DFT results

trigonal La3BiS2 (11-20) surface (space group P-3m1), 6.4 Å thick film
functional: vdW-DF-C09
remark: doubtful: it includes the strain energy of another functional's geometry
surface energy: 1.18 J/m2

rhombohedral SmTlSe2 (space group R-3m)
functional: mBEEF
net magnetic moment: 1.27 μB/atom

monoclinic AlB5P5As (space group Pm)
functional: PBEsol
density of states within about 0.4 eV of the Fermi level: 0.090 states/eV per atom

monoclinic ordered PbS0.5Se0.5 (space group Pm)
functional: r2SCAN
lattice constant a: 6.091 Å
lattice constant b: 6.092 Å
lattice constant c: 9.595 Å

tetragonal ZrTi2In5 (space group I4/mmm), neutral vacancy on the indium sublattice (V(In)) (next to 6 In, 4 Ti and 2 Zr), relative to the pure elements, supercell of 32 atoms
functional: LDA
remark: doubtful: it includes the strain energy of another functional's geometry
formation energy: 2.10 eV

AlB3N4 (space group R3m), (11-20) surface, 4.0 Å film
functional: PBEsol
electron affinity: 4.61 eV

monoclinic MoVS3Se (space group Pm)
functional: HSE06+D3(BJ)
density of states within about 0.4 eV of the Fermi level: 0.333 states/eV per atom

TiSn2Pt2Se10, neutral vacancy on the selenium sublattice (V(Se)) (next to 1 Pt and 2 Sn) in a sheet, relative to the pure elements, supercell of 30 atoms
functional: PBEsol
formation energy: 1.55 eV

tetragonal ScRhAu2 (space group I4/mmm)
functional: SevenNet-0 (machine-learned potential)
remark: doubtful: it relaxed to a cell whose proportions differ from the given one's by over 8%
bulk modulus: 134 GPa

monoclinic Zr2Ta4C5Si (space group Pm), niobium replacing tantalum (Nb(Ta)) (6-fold site), 1 in every 8 substituted
functional: r2SCAN
substitution energy: 0.07 eV

triclinic Co2Ni3Pt5Cu6 (space group P1)
functional: PBEsol
density: 13.86 g/cm³
mean distance to the nearest neighbour: 2.523 Å
lattice constant a: 4.509 Å
lattice constant b: 5.287 Å
lattice constant c: 9.112 Å
mean distance from Ni to its 12 nearest neighbours: 2.619 Å

tetragonal Y5Bi4S (110) surface (space group I4/m), 20.4 Å thick film
functional: HSE06
density of states within about 0.2 eV of the Fermi level: 0.251 states/eV per atom